- tetragonal Ga4Ir3RuCa2 in P-4m2, Ir-193 Mossbauer data: r2SCAN ⟨δ⟩ relative to Ir metal 0.78 mm/s